## PbTi2O6(110) slab (space group Pbcn)
DFT-r2SCAN results
surface energy: 1.0 J/m²

## TiW7(01-12) slab (space group R-3m)
r²SCAN+rVV10 results
surface energy: 4.1 J/m²

## L12 scandium trialuminide(100) slab
DFT-r2SCAN results
surface energy: 1.4 J/m²

## fcc praseodymium(311) slab (space group Fm-3m)
r²SCAN+rVV10 results
surface energy: 1.1 J/m²

## Ba2YCu2CoO7(211) slab (space group Ima2)
DFT-r2SCAN results
surface energy: 1.0 J/m²

## Th2In(312) slab (space group I4/mcm)
DFT-r2SCAN results
surface energy: 1.2 J/m²

## Ca2Ti3O8(22-1) slab (space group C2/m)
r²SCAN+U results
surface energy: 1.0 J/m²

## CeCu2Zn3(10-11) slab (space group P6/mmm)
DFT-r2SCAN results
surface energy: 1.4 J/m²

## AgZnInSe3(110) slab (space group C2221)
r²SCAN+rVV10 results
surface energy: 0.5 J/m²

## BaZnGeSe4(320) slab (space group Ama2)
DFT-r2SCAN results
remark: perhaps lowered by a distortion
surface energy: 0.4 J/m²

## Ag2PbS3 (space group P21/c), (10-2) surface
DFT-r2SCAN results
surface energy: 0.1 J/m²

## silver thiophosphate(010) slab (space group Pmn21)
r²SCAN+rVV10 results
surface energy: 0.3 J/m²

## beta-tantalum oxynitride(111) slab
DFT-r2SCAN results
surface energy: 1.6 J/m²

## Zr3SnO8 (space group P1), (11-1) surface
DFT-r2SCAN results
surface energy: 1.3 J/m²

## ScCrO3 (space group R3c), (11-23) surface
DFT-r2SCAN results
remark: may be polar
surface energy: 1.9 J/m²

## MnFeAl(10-12) slab (space group P63/mmc)
DFT-r2SCAN results
surface energy: 1.9 J/m²

## TmCu4Ag(210) slab (space group F-43m)
DFT-r2SCAN results
surface energy: 1.7 J/m²

## HfFeAl(111) slab (space group Amm2)
DFT-r2SCAN results
surface energy: 2.2 J/m²

## La6Rh3Pd (space group P21/m), (20-1) surface
DFT-r2SCAN results
surface energy: 0.7 J/m²

## Ta2Mo(110) slab (space group I4/mmm)
DFT-r2SCAN results
surface energy: 2.7 J/m²

## double perovskite Ba2ScSbO6(110) slab
DFT-r2SCAN results
surface energy: 1.5 J/m²

## NdPtIn(11-20) slab (space group P-62m)
DFT-r2SCAN results
surface energy: 1.2 J/m²

## Hf3TaAl2C2(10-10) slab (space group P3m1)
DFT-r2SCAN results
surface energy: 2.0 J/m²

## TiVFe6 (space group P4/mmm), (112) surface
DFT-r2SCAN results
surface energy: 2.5 J/m²

## Fe7Co(411) slab (space group Im-3m)
DFT-r2SCAN results
surface energy: 2.7 J/m²

## AgCu2AsTe4(110) slab (space group I-4)
DFT-r2SCAN results
surface energy: 0.3 J/m²

## WMn2B4(110) slab (space group Immm)
DFT-r2SCAN results
surface energy: 2.0 J/m²

## monoclinic SrBiO3(111) slab
DFT-r2SCAN results
remark: perhaps lowered by a distortion
surface energy: 0.7 J/m²

## ordered Sc0.5Ga0.5N(120) slab (space group Pmc21)
DFT-r2SCAN results
surface energy: 1.6 J/m²

## CaMgAl3(103) slab (space group I-4m2)
DFT-r2SCAN results
surface energy: 0.9 J/m²

## HgIn4Te3(001) slab (space group C2/m)
r²SCAN+rVV10 results
remark: perhaps lowered by a distortion
surface energy: 0.3 J/m²

## HfMoO4 (space group Cmmm), (100) surface
DFT-r2SCAN results
surface energy: 1.3 J/m²